First-principles data

Calculations on B2 YRh in Pm-3m with DFT (r2SCAN) yield a reflectance at 450 nm of 31 %, a reflectance at 550 nm of 43 %, a reflectance at 633 nm of 56 % and a reflectance at 650 nm of 58 %.

Calculations on CaPt2Au10 in #69 with DFT (r2SCAN) yield a reflectance at 450 nm of 51 %, a reflectance at 550 nm of 57 %, a reflectance at 633 nm of 60 % and a reflectance at 650 nm of 61 %.

With DFT (r2SCAN), we obtain for WPt3Zn2 in #123 a reflectance at 450 nm of 59 %, a reflectance at 550 nm of 59 %, a reflectance at 633 nm of 59 % and a reflectance at 650 nm of 60 %.

Calculations on La2Pd9Bi in #123 with DFT (r2SCAN) yield a reflectance at 450 nm of 52 %, a reflectance at 550 nm of 50 %, a reflectance at 633 nm of 49 % and a reflectance at 650 nm of 48 %.

Calculations on Y4CuS3 in #65 with DFT (r2SCAN) yield a reflectance at 450 nm of 30 %, a reflectance at 550 nm of 42 %, a reflectance at 633 nm of 48 % and a reflectance at 650 nm of 48 %.

Calculations on Ba2Pt4GaSb3 in #115 with DFT (r2SCAN) yield a reflectance at 450 nm of 37 %, a reflectance at 550 nm of 51 %, a reflectance at 633 nm of 55 % and a reflectance at 650 nm of 54 %.

Calculations on MgPd3H in #221 with DFT (r2SCAN) yield a reflectance at 450 nm of 53 %, a reflectance at 550 nm of 54 %, a reflectance at 633 nm of 54 % and a reflectance at 650 nm of 54 %.

Calculations on BaCaSi in #189 with DFT (r2SCAN) yield a reflectance at 450 nm of 41 %, a reflectance at 550 nm of 48 %, a reflectance at 633 nm of 47 % and a reflectance at 650 nm of 47 %.

Calculations on La2Zn5Ga3 in Ibam with DFT (r2SCAN) yield a reflectance at 450 nm of 54 %, a reflectance at 550 nm of 55 %, a reflectance at 633 nm of 54 % and a reflectance at 650 nm of 54 %.

With DFT (r2SCAN), we obtain for La2Rh3AuAs4 in #115 a reflectance at 450 nm of 42 %, a reflectance at 550 nm of 42 %, a reflectance at 633 nm of 42 % and a reflectance at 650 nm of 43 %.

Calculations on Cs4Hg3Br10 in #139 with r2SCAN+rVV10 yield a reflectance at 450 nm of 15 %, a reflectance at 550 nm of 16 %, a reflectance at 633 nm of 15 % and a reflectance at 650 nm of 14 %.

Calculations on Nb2InB in P63/mmc with DFT (r2SCAN) yield a reflectance at 450 nm of 48 %, a reflectance at 550 nm of 46 %, a reflectance at 633 nm of 46 % and a reflectance at 650 nm of 46 %.

With DFT (r2SCAN), we obtain for Ba2PdScO6 in #225 a reflectance at 450 nm of 29 %, a reflectance at 550 nm of 23 %, a reflectance at 633 nm of 20 % and a reflectance at 650 nm of 19 %.

Calculations on AgAl in #59 with DFT (r2SCAN) yield a reflectance at 450 nm of 73 %, a reflectance at 550 nm of 71 %, a reflectance at 633 nm of 68 % and a reflectance at 650 nm of 68 %.

Calculations on Au8ZnAl2 in #12 with DFT (r2SCAN) yield a reflectance at 450 nm of 72 %, a reflectance at 550 nm of 73 %, a reflectance at 633 nm of 74 % and a reflectance at 650 nm of 74 %.

Calculations on Ta2V2Mo3 in C2/m with DFT (r2SCAN) yield a reflectance at 450 nm of 58 %, a reflectance at 550 nm of 58 %, a reflectance at 633 nm of 59 % and a reflectance at 650 nm of 60 %.